At the PBEsol level, FrK₂Hg₃Sb₂ in No. 166 shows a density of states within about 0.2 eV of the Fermi level of 0.864 states/eV per atom.

At the HSE06 level, chalcopyrite zinc silicon arsenide ((110) biaxial strain, ε = -3.6%) shows a theoretical smallest direct gap of 1.278 eV, an energy relative to the unstrained cell of 30.41 meV/atom and a mean in-plane stress, positive in tension of -6.258 GPa. In experiments on unstrained ZnSiAs2 (chalcopyrite, I-42d), the smallest direct gap is 2.13 eV (298 K).

At the PBEsol level, InGa₄N₂As₃ in No. 160 (+2.4% uniaxial deformation along [112̄0]) shows a volume of 19.0 Å³ per atom.

At the PBEsol level, Hf₂NbMn₃ in No. 166 shows a bulk modulus of 184 GPa.